r2SCAN+rVV10 run on shorted FeCAP made of (001)-oriented Pca21 Hf0.5Zr0.5O2 and (111)-oriented, titanium-terminated TiN electrodes, 8 cation planes thick, ordered alloy, rock-salt TiN strained to fit the film, abrupt single-domain model, polarization counted from cubic fluorite, with Ta in place of the metal of the electrode's first plane at its top interface, polarized toward the top interface, at the interface that the polarization points toward (remark: not checked against measurements) finished: areal density of contacts from the film's O to the electrode's Ta = 12.6 per nm², shortest length of contacts from the film's O to the electrode's Ta = 2.08 Å, mean length of contacts from the film's O to the electrode's Ta = 2.17 Å, areal density of contacts from the film's Hf to the electrode's Ta = 15.1 per nm², shortest length of contacts from the film's Hf to the electrode's Ta = 2.87 Å, mean length of contacts from the film's Hf to the electrode's Ta = 3.38 Å
r2SCAN+rVV10 run on shorted capacitor with tetragonal (P42/nmc) Hf0.5Zr0.5O2(100) meeting the terminal Ta plane of TaN(111) at both interfaces, 8 cation planes thick, ordered alloy, clamped to the polar phase's lattice, pseudocubic indices, fourfold axis in the plane along the polar phase's long axis, rock-salt TaN strained to fit the film, abrupt single-domain model, at the narrower of its two interfaces (remark: not checked against measurements; some inner layers became distorted; an electrode reconstructed; the film reconstructed here) finished: areal density of contacts from the film's O to the electrode's Ta = 22.7 per nm², shortest length of contacts from the film's O to the electrode's Ta = 2.12 Å, mean length of contacts from the film's O to the electrode's Ta = 2.20 Å, areal density of contacts from the film's Zr to the electrode's N = 1.3 per nm², shortest length of contacts from the film's Zr to the electrode's N = 2.25 Å, mean length of contacts from the film's Zr to the electrode's N = 2.25 Å